Task: estimate the r²SCAN result for MgRh2As [P4/mmm, No. 123].
Answer: average atomic basin volume of magnesium from Bader analysis 4.9 Å3, average atomic basin volume of rhodium from Bader analysis 18.0 Å3 and average atomic basin volume of arsenic from Bader analysis 16.2 Å3

Task: estimate the r²SCAN result for CoRu2B2 [P4/mbm].
Answer: density of states at the Fermi level 0.52 per eV per atom